DFT results

## rhombohedral GeMg₂Se₆Sn (#146)
DFT (LDA) results
computed band-gap energy: 0.00 eV

## orthorhombic Ag₂FePbS₄ (#42)
DFT (PBEsol) results
density ρ: 5.633 g/cm^3
mean distance to the closest neighbouring atom: 2.307 Å
unit cell dimension a: 7.797 Å
b: 8.459 Å
c lattice constant: 10.85 Å
⟨d⟩ from the Pb site to its 4 NNs: 2.741 Å

## monoclinic CsSe₄TeTl (#8)
MACE-MPA-0 (machine-learned potential) results
V/N: 35.4 Å³ per atom

## GaAl4N2As3 (I-4m2)
PET-OMAD-S (machine-learned potential) results
remark: without LO-TO splitting
maximum zone-center phonon frequency (no LO-TO splitting): 522 cm⁻¹

## Mg6Ti2NbPb3 (C2/m)
hybrid DFT (HSE06) results
V/N: 20.3 Å³ per atom

## trigonal Ge₈PbSn₃ (#156), biaxial ε∥ = -2.25%, (112̄0) plane
DFT (PBEsol) results
min. optical phonon freq. at Γ (imag. as negative): 21.20 cm⁻¹

## ScHfZr2 (P4/mmm)
DFT (r2SCAN) results
V/N: 23.2 Å³ per atom

## tetragonal magnesium germanium nitride (MgGeN₂) (#122)
DFT (PBEsol) results
Debye temperature from elastic constants: 617.0 K